DFT results

At the rev-vdW-DF2//r²SCAN+rVV10 level, an inhibitor layer of hexanethiol (bound by HexSH → C6H13S* + ½ H2) on bare W(110) (1.48 nm² cell) (remark: r2SCAN+rVV10 missed its lab check on layers' densities and losses) shows a ΔE_rxn per added molecule, 0 → 0.7 nm⁻² of -2.76 eV, a ΔE_rxn per added molecule, 0.7 → 1.3 nm⁻² of -2.91 eV, a ΔE_rxn per added molecule, 1.3 → 2 nm⁻² of -2.76 eV, a ΔE_rxn per added molecule, 2 → 2.7 nm⁻² of -2.73 eV, a ΔE_rxn per added molecule, 2.7 → 3.4 nm⁻² of -2.44 eV and a ΔE_rxn per added molecule, 3.4 → 4 nm⁻² of -2.86 eV.
According to r²SCAN with spin–orbit coupling, Lu2Mo2C3 (space group C2/m, monoclinic) (r2SCAN structure, axes b < c < a) has a mean Fermi velocity vF of 4.05 ×10⁵ m/s.
At the scalar-relativistic LDA level, an isolated neutral Cr–Zn atom pair (lowest electronic state found, relative to the separate atoms) (remark: not checked against measurements) shows a potential energy of interaction with the atoms 2 Å apart of 0.496 eV, a potential energy of interaction with the atoms 2.2 Å apart of -0.321 eV and a potential energy of interaction with the atoms 2.4 Å apart of -0.611 eV.
At the r²SCAN with semicore states level, an O atom (bonded to 3 Ga at 1.82 to 1.91 Å) in a-InGaZnO (In:Ga:Zn = 2:2:1) (defect-free, quenched sample 2) (remark: such values missed their lab check; a learned potential made the glass) shows a ¹⁷O C_Q of 5.92 MHz.
At the harmonic transition-state theory on rev-vdW-DF2 level, the reaction P2* → 2 P* on Al-terminated θ-CuAl2(001) (remark: this method missed its lab check on barriers) shows a base-10 logarithm of the per-site reverse rate constant in s⁻¹ at 300 °C and unit coverages of 1.0.
According to scalar-relativistic r²SCAN, an isolated neutral Xe–Tl atom pair (lowest electronic state found, positive if the Tl end is positive) has a dipole moment function μ(R) at R = 1.5 Å of -4.08 D, a dipole moment function μ(R) at R = 1.6 Å of -4.19 D, a dipole moment function μ(R) at R = 1.8 Å of -4.24 D, a dipole moment function μ(R) at R = 2 Å of -4.03 D, a dipole moment function μ(R) at R = 2.2 Å of -3.60 D and a dipole moment function μ(R) at R = 2.4 Å of -3.06 D.
According to HSE06 on r²SCAN geometries, an O atom (neighbours Zn at 1.92 Å (which has 4 O), Zn at 2.01 Å (3 O), Zn at 2.07 Å (4 O), Zn at 2.13 Å (4 O); 2.49 Å from the defect) at an O vacancy (charge 0; the missing O was bonded to 1 In and 3 Zn; nearest metals In at 1.6 Å, Zn at 1.8 Å, Zn at 2.3 Å, Zn at 2.4 Å and Ga at 3.6 Å) in a-InGaZnO (In:Ga:Zn = 1:1:2) (remark: such values missed their lab check; a learned potential made the glass; the sign means little, as η is near 1) has a ¹⁷O C_Q of 1.71 MHz and an asymmetry parameter of the nuclear quadrupole interaction of 0.89.
At the scalar-relativistic MP2 level, an isolated neutral Mn–Sb atom pair (lowest electronic state found, relative to the separate atoms) (remark: not checked against measurements) shows a potential energy of interaction with the atoms 1.4 Å apart of 31.23 eV, a potential energy of interaction with the atoms 1.5 Å apart of 20.84 eV, a potential energy of interaction with the atoms 1.6 Å apart of 14.04 eV, a potential energy of interaction with the atoms 1.8 Å apart of 5.984 eV, a potential energy of interaction with the atoms 2 Å apart of 2.298 eV and a potential energy of interaction with the atoms 2.2 Å apart of 0.568 eV.
At the harmonic transition-state theory on optB88-vdW//rev-vdW-DF2 level, the elementary step *Al(CH3)3F + *RhF5 → *Al(CH3)2F + *Rh(CH3)F5 on the Rh(111) surface (remark: the same calculation in rev-vdW-DF2 missed its lab check on barriers; a bond is so stretched that an adsorbate may be little more than its pieces; a pose with a barely broken bond is lower; only an estimate, as no saddle converged; further bonds break past the saddle) shows a log₁₀(k1/s⁻¹), forward step, per site with θ = 1 for each adsorbed reactant, T = 200 °C of 5.7, a log₁₀(k1/s⁻¹), forward step, per site with θ = 1 for each adsorbed reactant, T = 300 °C of 6.8 and a log₁₀(k1/s⁻¹), forward step, per site with θ = 1 for each adsorbed reactant, T = 400 °C of 7.6.
According to harmonic transition-state theory on RPBE//rev-vdW-DF2, the reaction H2* → 2 H* on Ru(0001) precovered with 1.3 chd per nm² (1.59 nm² cell, chd: 1,3-cyclohexadiene) (remark: the search may have missed a lower arrangement of the layer) has a log10 of the forward rate constant in s⁻¹ at 200 °C of 12.1, a log10 of the forward rate constant in s⁻¹ at 300 °C of 12.3, a log10 of the forward rate constant in s⁻¹ at 400 °C of 12.4, a base-10 logarithm of the per-site reverse rate constant in s⁻¹ at 300 °C and unit coverages of 7.4 and a log10 of the reactive sticking coefficient at 300 °C, neglecting site blocking by the layer of -0.2.
At the r²SCAN-D4/SMD//B3LYP-D4 level, the aqueous cleavage of the Si-C bond of Si(OH)3-CH2SiH3 (a cluster model of SiC or SiCO) by acid hydrolysis with H3O⁺ (3 further explicit waters, etchant at 1 mol/L, dissociative path) (remark: this method missed its lab check; the change with temperature is unreliable; probably too high, as the hydronium must stay beside the bond) shows a log10 k (Eyring, per bond, k in s⁻¹, 80 °C, 1 M etchant) of -10.4 and a log10 k (Eyring, per bond, k in s⁻¹, 160 °C, 1 M etchant) of -8.0.
According to rev-vdW-DF2, the Al(C2H5)/Al3Sc(111) adsorption system (Al/Sc-terminated, 13.8 Al/nm² preadsorbed) (1.16 nm² cell) has a net charge of the adsorbed species by Bader analysis of 0.57 e, an adsorption-induced work function change of -0.10 eV and a highest harmonic wavenumber of the adsorbate of 2988 cm^-1.
According to RPBE//rev-vdW-DF2, the reaction AlCpCl* → AlCl* + (Cp)* on Al-terminated γ-TiAl(110) (remark: this method puts whole depositions too far uphill) has an energy change of the surface reaction, each species adsorbed on its own of 0.15 eV.
According to r²SCAN with semicore states, an O atom (bonded to 1 Ga and 2 Zn at 1.81 to 1.97 Å) in amorphous Ga-Zn oxide (Ga:Zn = 1:2) (defect-free, quenched sample 1) (remark: such values missed their lab check; a learned potential made the glass; the sign means little, as η is near 1) has a ¹⁷O C_Q of 4.29 MHz.
At the r²SCAN-D4//PBE0-D3(BJ) level, the gas-phase reaction WBr2 → WBr + Br (remark: a ground state's spin is unsure) shows a ΔH_diss(298 K) of the bond of 378.2 kJ/mol.
At the r²SCAN+rVV10 level, w-Al0.67Sc0.33N with mutually compensating cation and nitrogen vacancies (2.08% and 2.08% of the respective sublattices) (stress-free, one quasi-random Al31Sc16N47 cell) shows a mean Al charge state from Bader partitioning, positive for electron loss of 2.49 e, a mean Sc charge state from Bader partitioning, positive for electron loss of 1.89 e and a mean N charge state from Bader partitioning, positive for electron loss of -2.29 e.
According to GGA-PBEsol, the asymmetric (-1 -3 5)/(-2 0 1) GB with 64° misorientation in MnP-type NiSi (remark: not checked against measurements) has a grain boundary formation energy of 1.19 J m⁻².
According to DD-RSH-CAM, Ti_Al in InAl7N8 (space group Cm, monoclinic) (an ordered alloy, on the 4b site with 4 N neighbours at a mean 1.90 Å) (remark: less sure for a partly filled d or f shell; this method missed its lab check) has a transition level ε(+/0) measured from the VBM of 3.57 eV and a transition level ε(+/0) measured down from the CBM of 1.65 eV.
According to r²SCAN, Al2O3 (space group R-3c, rhombohedral) (corundum-type structure, in compression along [0001], other stresses relaxed) has a stored elastic energy at 0.8% strain in compression of 0.8 meV/atom, a stored elastic energy at 2% strain in compression of 5.0 meV/atom, a stored elastic energy at 4% strain in compression of 20.1 meV/atom, a stored elastic energy at 6% strain in compression of 45.7 meV/atom, a stored elastic energy at 8% strain in compression of 82.2 meV/atom and a stored elastic energy at 10% strain in compression of 129.7 meV/atom.
According to ωB97X-D3(BJ), gaseous AsI3⁺ (doublet, cation of: arsenic triiodide) has an As(center)–I(ligand) distance of 2.434 Å, a smallest ∠(I–As–I) of 110 degrees and a widest I–As–I angle of 111 degrees.
According to r²SCAN+rVV10, the reaction MoOCl4 → MoOCl3* + Cl* on bare a-HfO2 (1.19 nm² cell) (remark: one patch of a glass that a learned potential made; other bonds change too) has a r(Mo–O) for the bond formed, product structure of 1.88 Å and a r(Cl–Hf) for the bond formed, product structure of 2.39 Å.
At the r²SCAN+rVV10 level, orthorhombic Pca2_1 Hf0.5Zr0.5O2 with La and Ge on 12.5% and 6.25% of the cation sites and compensating V_O on 3.12% of the O sites (stress-free, one quasi-random Hf13Zr13La4Ge2O62 cell) shows a calculated density of 7.737 g cm⁻³ and an effective polar phonon frequency of 279 cm^-1.
At the optB88-vdW//r²SCAN+rVV10 level, the reaction HfCp(NMe2)3 → C11H22HfN3* + H* (by C-H scission; HfCp(NMe2)3 = (cyclopentadienyl)tris(dimethylamido)hafnium) at a full inhibitor layer of CF3COOH (bound by CF3COOH → C2O2F3* + ½ H2; 6.1 per nm²) on bare Cu(111) slab (1.48 nm² cell) (remark: not checked against measurements; a higher saddle may lie on the way; a surface atom is drawn up, over an unknown barrier; an unconfirmed saddle; the inhibitors move aside, over an unknown barrier) shows an ETS relative to the separated reactants of 1.24 eV and a ΔETS = ETS(with inhibitor) − ETS(without inhibitor), best site on each surface of 1.77 eV.
At the r²SCAN level, substitutional As on Si sites at the (112)[1-10] symmetric tilt grain boundary of C11b-WSi2 (substituting for Si 2.8 Å from the boundary plane, one solute atom per 0.82 nm²) (remark: not checked against measurements) shows an impurity segregation energy with respect to a substitutional lattice site in bulk WSi2 (negative if bound) of -0.25 eV.